Calculated properties

SnTlV2Ti7C8(0001) surface [No. 156] / r2SCAN / surface formation energy: 0.54 J m⁻²